DFT results

Y,Ta-codoped polar orthorhombic ZrO2 (Pca2₁) with 6.25% Y and 6.25% Ta on the cation sites, Zr28Y2Ta2O64 SQS (one configuration), (001) film strained biaxially by -2%, collective polarization reversal, anions crossing the cation planes, Pbcm-mediated by r²SCAN (remark: not checked against measurements) => activation barrier for ferroelectric switching 124.8 meV per formula unit, reaction energy of polarization switching, E_final − E_initial, without dopant rearrangement -0.3 meV per formula unit, spontaneous polarization Ps (half the switched charge along c) 66.0 μC cm⁻²
Sc-doped wurtzite AlN with Sc on 25% of cation sites, (0001)-oriented film at -3% epitaxial strain, biaxial, one Al36Sc12N48 special quasirandom structure, uniform switching through the hexagonal layered (h-BN-type) phase by HSE06 on r2SCAN+rVV10 geometries (remark: not checked against measurements) => activation barrier for ferroelectric switching 523.5 meV per formula unit
wurtzite Al0.75Sc0.25N with Y on 16.7% of the cation sites, stress-free, one quasi-random Al28Sc12Y8N48 cell, uniform polarization reversal through the layered hexagonal structure by PBEsol (remark: not checked against measurements) => activation barrier for ferroelectric switching 79.8 meV per formula unit, reaction energy of polarization switching, E_final − E_initial, without dopant rearrangement -1.6 meV per formula unit
Mg-doped wurtzite ZnO with Mg on 50% of cation sites, (0001) epitaxial film, -2% biaxial strain, alloy modeled by one Zn24Mg24O48 SQS, polarization reversal of 48 formula units along the lowest path found without constraints by LDA (remark: not checked against measurements) => activation barrier for ferroelectric switching 64.4 meV per formula unit
Nb/N co-substituted polar orthorhombic ZrO2, Nb at 3.12% of the cation sublattice and N at 1.56% of the anion sublattice, stress-free, single Zr31NbO63N special quasirandom structure, collective polarization reversal through the Pbcm intermediate with oxygen crossing the cation planes by r2SCAN+rVV10 (remark: not checked against measurements) => activation barrier for ferroelectric switching 127.4 meV per formula unit, reaction energy of polarization switching, E_final − E_initial, without dopant rearrangement 4.6 meV per formula unit, spontaneous polarization Ps (half the switched charge along c) 66.1 μC cm⁻²
In-doped wurtzite AlN with In on 4.17% of cation sites, 0 GPa, one Al46In2N48 quasirandom supercell, spatially uniform +P to −P switching through P6_3/mmc by r²SCAN (remark: not checked against measurements) => activation barrier for ferroelectric switching 258.4 meV per formula unit, reaction energy of polarization switching, E_final − E_initial, without dopant rearrangement 0.0 meV per formula unit, spontaneous polarization Ps (half the switched charge along c) 133.6 μC cm⁻²
zirconium-doped Pca2_1 HfO2 (75% of cation sites) with the dopants filling neighbouring cation planes perpendicular to the polar c axis successively, mechanically free, Zr24Hf8O64 cell, lowest of the unconstrained pathways found for reversing the polarization of 32 formula units by HSE06 on r2SCAN+rVV10 geometries (remark: not checked against measurements; its saddle is one of uniform reversal) => activation barrier for ferroelectric switching 50.0 meV per formula unit
polar orthorhombic ZrO2 (space group Pca2₁), (111) film, -2% biaxial strain, lowest-barrier unconstrained switching path found, 32 f.u. by PBEsol (remark: not checked against measurements) => activation barrier for ferroelectric switching 22.7 meV per formula unit
polar orthorhombic (Pca21) HfO2, (111) film at -1% biaxial strain, lowest unconstrained path found for polarization reversal in 32 formula units by r²SCAN (remark: not checked against measurements) => activation barrier for ferroelectric switching 42.0 meV per formula unit
wurtzite AlN with Ca on 25% of the cation sites and Zr on 25% of the cation sites, stress-free, one quasi-random Al24Ca12Zr12N48 cell, lowest unconstrained path found for polarization reversal in 48 formula units by HSE06 on r2SCAN+rVV10 geometries (remark: not checked against measurements) => activation barrier for ferroelectric switching 32.3 meV per formula unit
polar orthorhombic (Pca21) HfO2 with Gd on 6.25% of the cation sites and compensating vacancies on 1.56% of the O sites, stress-free, one quasi-random Hf30Gd2O63 cell, uniform polarization reversal with the polar and spacer layers swapping roles by HSE06 on r2SCAN+rVV10 geometries (remark: not checked against measurements; may be too low, as this method's own top may lie elsewhere; another path to the same state is lower) => activation barrier for ferroelectric switching 51.2 meV per formula unit
Pca2₁ Hf0.5Zr0.5O2 with 6.25% La on cation sites, compensated by vacancies on 1.56% of O sites, (001) film, -2% biaxial strain, Hf15Zr15La2O63 SQS cell, homogeneous polarization switching via the tetragonal phase by PBEsol (remark: not checked against measurements; the tetragonal structure is distorted) => activation barrier for ferroelectric switching 54.0 meV per formula unit, reaction energy of polarization switching, E_final − E_initial, without dopant rearrangement 41.8 meV per formula unit, spontaneous polarization Ps (half the switched charge along c) 51.5 μC cm⁻²
Pca21-phase Hf0.5Zr0.5O2 doped with 6.25% Al and 3.12% Ge (cation-site basis) and containing 1.56% compensating O vacancies (O-site basis), stress-free, single Zr15Hf14Al2GeO63 special quasirandom structure, collective polarization reversal through the Pbcm intermediate with oxygen crossing the cation planes by PBEsol (remark: not checked against measurements) => activation barrier for ferroelectric switching 157.2 meV per formula unit, reaction energy of polarization switching, E_final − E_initial, without dopant rearrangement 13.0 meV per formula unit, spontaneous polarization Ps (half the switched charge along c) 77.2 μC cm⁻²
Ti-substituted Pca2₁ ZrO2, 6.25% of cation sites, (001) film with εxx = εyy = +1% in the film plane, one Zr30Ti2O64 SQS supercell, homogeneous reversal, former spacer layers carrying the polarization afterwards and former polar layers acting as spacers by r²SCAN (remark: not checked against measurements) => activation barrier for ferroelectric switching 10.0 meV per formula unit, reaction energy of polarization switching, E_final − E_initial, without dopant rearrangement 0.0 meV per formula unit, spontaneous polarization Ps (half the switched charge along c) 43.2 μC cm⁻²
Pca2₁ ZrO2 with 12.5% Yb on cation sites, compensated by vacancies on 3.12% of O sites, no applied stress, one quasirandom Zr28Yb4O62 supercell, lowest-energy route found for polarity inversion of 32 f.u., path unconstrained by HSE06 on r2SCAN+rVV10 geometries (remark: not checked against measurements) => activation barrier for ferroelectric switching 5.1 meV per formula unit
Pca2₁ Hf0.5Zr0.5O2 with 12.5% Lu on cation sites, compensated by vacancies on 3.12% of O sites, fully relaxed at zero stress, one Hf14Zr14Lu4O62 special quasirandom structure, uniform switching path that exchanges the polar and spacer layers by HSE06 on r2SCAN+rVV10 geometries (remark: not checked against measurements) => activation barrier for ferroelectric switching 38.4 meV per formula unit
polar orthorhombic (Pca21) Hf0.5Zr0.5O2 with Ce on 3.12% of the cation sites, stress-free, one quasi-random Zr16Hf15CeO64 cell, uniform polarization reversal through the tetragonal structure by r2SCAN+rVV10 (remark: not checked against measurements) => activation barrier for ferroelectric switching 55.3 meV per formula unit, reaction energy of polarization switching, E_final − E_initial, without dopant rearrangement 0.1 meV per formula unit, spontaneous polarization Ps (half the switched charge along c) 52.7 μC cm⁻²
Sn-substituted Pca2₁ HfO2, 3.12% of cation sites, fully relaxed, one Hf31SnO64 SQS, uniform switching through the tetragonal P4_2/nmc structure by r2SCAN+rVV10 (remark: not checked against measurements) => activation barrier for ferroelectric switching 83.8 meV per formula unit, reaction energy of polarization switching, E_final − E_initial, without dopant rearrangement 0.0 meV per formula unit, spontaneous polarization Ps (half the switched charge along c) 53.4 μC cm⁻²
Pca2₁ Hf0.5Zr0.5O2 with 3.12% Ca on cation sites, compensated by vacancies on 1.56% of O sites, Zr16Hf15CaO63 SQS (one configuration), (111) film strained biaxially by -3%, collective polarization reversal, anions crossing the cation planes, Pbcm-mediated by r2SCAN+rVV10 (remark: not checked against measurements) => activation barrier for ferroelectric switching 123.5 meV per formula unit, reaction energy of polarization switching, E_final − E_initial, without dopant rearrangement 2.1 meV per formula unit, spontaneous polarization Ps (half the switched charge along c) 64.1 μC cm⁻², out-of-plane spontaneous polarisation 38.7 μC cm⁻²
Sc-doped wurtzite AlN with Sc on 41.7% of cation sites, (0001)-oriented film at +3% epitaxial strain, biaxial, one Al28Sc20N48 special quasirandom structure, uniform switching through the hexagonal layered (h-BN-type) phase by HSE06 on r2SCAN+rVV10 geometries (remark: not checked against measurements) => activation barrier for ferroelectric switching 29.9 meV per formula unit
Cr-doped wurtzite AlN with Cr on 4.17% of cation sites, 0 GPa, one Al46Cr2N48 quasirandom supercell, spatially uniform +P to −P switching through P6_3/mmc by HSE06 on r2SCAN+rVV10 geometries (remark: not checked against measurements) => activation barrier for ferroelectric switching 189.2 meV per formula unit
polar orthorhombic (Pca21) ZrO2 with Ca on 3.12% of the cation sites and compensating vacancies on 1.56% of the O sites, (001) film at -3% biaxial strain, one quasi-random Zr31CaO63 cell, uniform polarization reversal with oxygen crossing the cation planes, through Pbcm by PBEsol (remark: not checked against measurements) => activation barrier for ferroelectric switching 104.4 meV per formula unit, reaction energy of polarization switching, E_final − E_initial, without dopant rearrangement -0.1 meV per formula unit, spontaneous polarization Ps (half the switched charge along c) 63.6 μC cm⁻²
polar orthorhombic (Pca21) ZrO2 with Ba on 3.12% of the cation sites and compensating vacancies on 1.56% of the O sites, stress-free, one quasi-random Zr31BaO63 cell, uniform polarization reversal with oxygen crossing the cation planes, through Pbcm by PBEsol (remark: not checked against measurements) => activation barrier for ferroelectric switching 129.9 meV per formula unit, reaction energy of polarization switching, E_final − E_initial, without dopant rearrangement -0.1 meV per formula unit, spontaneous polarization Ps (half the switched charge along c) 63.5 μC cm⁻²
polar orthorhombic (Pca21) Hf0.5Zr0.5O2 with Gd on 6.25% of the cation sites and F on 3.12% of the anion sites, stress-free, one quasi-random Hf15Zr15Gd2O62F2 cell, uniform polarization reversal through the tetragonal structure by r²SCAN (remark: not checked against measurements) => activation barrier for ferroelectric switching 57.2 meV per formula unit, reaction energy of polarization switching, E_final − E_initial, without dopant rearrangement 13.5 meV per formula unit, spontaneous polarization Ps (half the switched charge along c) 48.2 μC cm⁻²
polar orthorhombic Hf0.5Zr0.5O2 with both Ge substitution (3.12% of cation sites) and uncompensated O-site vacancies (3.12% of O sites), stress-free, single Zr16Hf15GeO62 special quasirandom structure, collective polarization reversal through the Pbcm intermediate with oxygen crossing the cation planes by PBEsol (remark: not checked against measurements) => activation barrier for ferroelectric switching 135.9 meV per formula unit, reaction energy of polarization switching, E_final − E_initial, without dopant rearrangement 15.0 meV per formula unit, spontaneous polarization Ps (half the switched charge along c) 66.2 μC cm⁻²
polar orthorhombic (Pca21) HfO2 with 12.5% Ce on the cation sites, the dopants clustered on neighbouring sites, stress: 0, cell: Hf28Ce4O64, polarization switching: homogeneous, path: via tetragonal by r2SCAN+rVV10 (remark: not checked against measurements) => activation barrier for ferroelectric switching 58.4 meV per formula unit, reaction energy of polarization switching, E_final − E_initial, without dopant rearrangement 0.0 meV per formula unit, spontaneous polarization Ps (half the switched charge along c) 48.3 μC cm⁻²
Gd-doped wurtzite AlN with Gd on 16.7% of cation sites, 0 GPa, one Al40Gd8N48 quasirandom supercell, spatially uniform +P to −P switching through P6_3/mmc by PBEsol (remark: not checked against measurements) => activation barrier for ferroelectric switching 217.8 meV per formula unit, reaction energy of polarization switching, E_final − E_initial, without dopant rearrangement 6.2 meV per formula unit
Pca2₁ Hf0.5Zr0.5O2 with 6.25% Ga on cation sites, compensated by vacancies on 1.56% of O sites, (001) film, -1% biaxial strain, Hf15Zr15Ga2O63 SQS cell, homogeneous polarization switching via the tetragonal phase by PBEsol (remark: not checked against measurements) => activation barrier for ferroelectric switching 47.0 meV per formula unit, reaction energy of polarization switching, E_final − E_initial, without dopant rearrangement 35.3 meV per formula unit, spontaneous polarization Ps (half the switched charge along c) 49.4 μC cm⁻²
In,Ta-codoped polar orthorhombic ZrO2 (Pca2₁) with 3.12% In and 3.12% Ta on the cation sites, fully relaxed at zero stress, one Zr30InTaO64 special quasirandom structure, uniform switching path that exchanges the polar and spacer layers by r²SCAN (remark: not checked against measurements; another path to the same state is lower) => activation barrier for ferroelectric switching 66.6 meV per formula unit
Ga-doped wurtzite Al0.67Sc0.33N with Ga on 8.33% of cation sites, (0001)-oriented film at -1% epitaxial strain, biaxial, one Al28Sc16Ga4N48 special quasirandom structure, uniform switching through the hexagonal layered (h-BN-type) phase by r²SCAN (remark: not checked against measurements) => activation barrier for ferroelectric switching 324.6 meV per formula unit, reaction energy of polarization switching, E_final − E_initial, without dopant rearrangement 1.7 meV per formula unit
Pca2₁ HfO2 with 6.25% Cd on cation sites, compensated by vacancies on 3.12% of O sites, stress-free, single Hf30Cd2O62 special quasirandom structure, collective polarization reversal through the Pbcm intermediate with oxygen crossing the cation planes by HSE06 on r2SCAN+rVV10 geometries (remark: not checked against measurements) => activation barrier for ferroelectric switching 179.9 meV per formula unit
Ti-substituted Pca2₁ Hf0.5Zr0.5O2, 3.12% of cation sites, no applied stress, one quasirandom Zr16Hf15TiO64 supercell, lowest-energy route found for polarity inversion of 32 f.u., path unconstrained by r²SCAN (remark: not checked against measurements; its saddle is one of uniform reversal) => activation barrier for ferroelectric switching 51.9 meV per formula unit